At the LAK + Landauer transport level, an N atom in an interstitial site of the asymmetric 70° (10 -6 -4 1)/(8 -6 -2 -9) GB in hcp Ru (site at rank 67 of 130 in descending stability according to a machine-learned interatomic potential, solute atoms per area 0.99 nm⁻²) (remark: the same calculation in r2SCAN missed its lab check on pure metals' clean boundaries) shows a ΔγGB (specific resistance change from the clean GB) of 0.061 fΩ m², a RA product of 0.826 fΩ m², a mean electron reflection probability for incidence from the (10 -6 -4 1) grain of 53.8 %, a mean electron reflection probability for incidence from the (8 -6 -2 -9) grain of 59.4 % and a Landauer conductance per unit area of 0.6853 ×10¹⁵ S/m².
At the PBEsol + Landauer transport level, the bcc Mo Σ13(510)[001] symmetric tilt GB with P solute (interstitial site, solute coverage 3.95 atoms/nm²) (remark: the same calculation in r2SCAN missed its lab check on pure metals' clean boundaries; may not be converged) shows a ΔγGB (specific resistance change from the clean GB) of 0.308 fΩ m², a RA product of 0.868 fΩ m², a mean reflection coefficient for electrons of 52.5 % and a Landauer conductance per unit area of 0.6046 ×10¹⁵ S/m².
At the LAK + Landauer transport level, Ru at the Σ5 (210)[001] symmetric tilt grain boundary in fcc Rh (substituting for Rh, 3.1 solute atoms per nm²) (remark: the same calculation in r2SCAN missed its lab check on pure metals' clean boundaries; may not be converged) shows a ΔγGB (specific resistance change from the clean GB) of 0.069 fΩ m², a RA product of 0.370 fΩ m², a mean reflection coefficient for electrons of 46.8 % and a Landauer conductance per unit area of 1.262 ×10¹⁵ S/m².
According to PBEsol + Landauer transport, high-Σ asymmetric grain boundary in fcc Ir (Σ75, 52.2°, planes (3 -4 0)/(2 -11 10)) with interstitial O (site at rank 3 of 132 in descending stability according to a machine-learned interatomic potential, solute atoms per area 0.9 nm⁻²) (remark: the same calculation in r2SCAN missed its lab check on pure metals' clean boundaries) has a ΔγGB (specific resistance change from the clean GB) of 0.068 fΩ m², a RA product of 0.640 fΩ m², a mean electron reflection probability for incidence from the (3 -4 0) grain of 57.0 %, a mean electron reflection probability for incidence from the (2 -11 10) grain of 56.4 % and a Landauer conductance per unit area of 0.8852 ×10¹⁵ S/m².
According to PBEsol + Landauer transport, Mg impurity at the fcc Cu Σ9 (221)[1-10] symmetric tilt GB (substituted for Cu, areal solute concentration 1.3 atoms/nm²) (remark: the same calculation in r2SCAN missed its lab check on pure metals' clean boundaries; may not be converged) has a ΔγGB (specific resistance change from the clean GB) of -0.009 fΩ m², a RA product of 0.237 fΩ m², a mean reflection coefficient for electrons of 21.3 % and a Landauer conductance per unit area of 0.8974 ×10¹⁵ S/m².
At the PBEsol + Landauer transport level, the Cu-on-Al substitutional defect at a CsCl-type NiAl Σ5 (310)[001] symmetric tilt CSL boundary (solute coverage of 3.86 nm⁻²) (remark: the same calculation in r2SCAN missed its lab check on pure metals' clean boundaries; may not be converged) shows a ΔγGB (specific resistance change from the clean GB) of -0.007 fΩ m², a RA product of 0.549 fΩ m², a mean reflection coefficient for electrons of 35.6 % and a Landauer conductance per unit area of 0.6481 ×10¹⁵ S/m².
According to LAK + Landauer transport, a (131) twin boundary containing interstitial C atoms in TiSi2 (Strukturbericht C54) (coverage of 1.37 solute atoms per nm², with c the longest axis and a the shortest) (remark: the same calculation in r2SCAN missed its lab check on pure metals' clean boundaries; may not be converged) has a ΔγGB (specific resistance change from the clean GB) of -0.23 fΩ m², a RA product of 1.68 fΩ m², a mean reflection coefficient for electrons of 51.3 % and a Landauer conductance per unit area of 0.3057 ×10¹⁵ S/m².
According to PBEsol + Landauer transport, the Si-on-Ru substitutional defect at a CsCl-type RuAl Σ5 (210)[001] symmetric tilt CSL boundary (solute coverage of 2.51 nm⁻²) (remark: the same calculation in r2SCAN missed its lab check on pure metals' clean boundaries; the solute changed the boundary's structure; may not be converged) has a ΔγGB (specific resistance change from the clean GB) of 0.66 fΩ m², a RA product of 2.36 fΩ m², a mean reflection coefficient for electrons of 76.0 % and a Landauer conductance per unit area of 0.3220 ×10¹⁵ S/m².